First-principles data

According to rev-vdW-DF2, Al/Ru-terminated RuAl(110) with adsorbed CCHC(CC)CC has a minimum bond length from adsorbed-species carbon to surface ruthenium of 1.90 Å, a minimum bond length from adsorbed-species carbon to surface aluminum of 2.06 Å, a longest intra-adsorbate C-C bond length of 1.49 Å and a C–H bond distance in the adsorbate of 1.09 Å. According to LAK on r²SCAN geometries, an O atom (bonded to 1 In, 1 Ga and 1 Zn at 1.88 to 2.14 Å) in amorphous In-Ga-Zn oxide (In:Ga:Zn = 1:2:1) (defect-free, quenched sample 6) (remark: such values missed their lab check; a learned potential made the glass) has a ¹⁷O quadrupolar coupling constant C_Q of 1.87 MHz. At the PBEsol level, the band of the bend of OH bonded to Hf and In (the lower in wavenumber of 2 such; one mode per cell) at the reacting site before the step O-HfCl3* + H2O → O-HfCl2(OH)* + HCl (earlier: HfCl4 binds at O-H and loses Cl as HCl) on amorphous InGaZnO4 with 6.9 OH per nm² (1.2 nm² cell) (remark: such values missed their lab check in r2SCAN+rVV10; one small patch, and a learned potential made the glass; other bonds also changed, which the equation doesn't show) shows a band position (harmonic approximation) of 1085 1/cm. According to ωB97M-V/C-PCM//B3LYP-D4, Si-C bond rupture in the SiF$_3$-CH$_2$F model cluster by HF(aq), representing a pristine or plasma-processed low-k film (3 further explicit waters, etchant at 1 mol/L, associative path) (remark: this method missed its lab check) has a Gibbs energy of activation at 25 °C taken as the largest increase from the reactants or any preceding minimum on or off the reaction path of 133.5 kJ mol⁻¹ and a log10 of the pseudo-first-order Eyring rate constant per bond in s⁻¹ at 25 °C and 1 mol/L etchant of -10.6.